Calculated properties

1. [In(NO$_3$)$_3$(H$_2$O)$_3$](aq), octahedral, singlet, ligand bound by 3 O; ligand, in any protonation state: nitrate: ωB97M-V/SMD//B3LYP-D4 with no outer waters lowest Wiberg bond order from In to the ligand's O 0.35, highest Wiberg bond order from In to the ligand's O 0.36, minimum indium–water Wiberg bond index 0.31, max Wiberg BO for In–aqua bonds 0.33